Computed values

With r²SCANh, we obtain for Tb₂MgZrO₆ (space group P2₁/c, #14) a formation energy per atom of -3.66 eV/atom.
Calculations on Y₂BiInO₇ (space group P1̄, #2) with r2SCAN meta-GGA yield a formation energy per atom of -2.52 eV/atom.
Calculations on YNiSi (space group Pnma, #62) with r2SCAN meta-GGA yield a formation energy per atom of -0.83 eV/atom.
With r2SCAN meta-GGA, we obtain for Zr₁₆Co₄As₁₇ (space group P3̄m1, #164) a formation energy per atom of -1.11 eV/atom.
Calculations on LiMgCl3 (space group R3c) with r²SCAN+rVV10 yield a formation energy per atom of -2.17 eV/atom.
With r2SCAN meta-GGA, we obtain for ScTiRh₂SbTe (space group P4̄m2, #115) a formation energy per atom of -1.05 eV/atom.
Calculations on InPO4 (space group P3121) with r2SCAN meta-GGA yield a formation energy per atom of -2.16 eV/atom.
Calculations on Sr₇CuBi₂ (space group Cmc2₁, #36) with r²SCAN+rVV10 yield a formation energy per atom of -0.53 eV/atom.
With r²SCAN+rVV10, we obtain for CsLa3SnTe3 (space group Pmmn) a formation energy per atom of -1.58 eV/atom.
Calculations on Sr₂CuSiH (space group P6₃/mmc, #194) with r²SCAN+rVV10 yield a formation energy per atom of -0.42 eV/atom.
With r2SCAN meta-GGA, we obtain for PdCu₃Sb₂ (space group P4̄m2, #115) a formation energy per atom of -0.10 eV/atom.
With r²SCANh, we obtain for Ge15TeO32 (space group C2) a formation energy per atom of -1.70 eV/atom.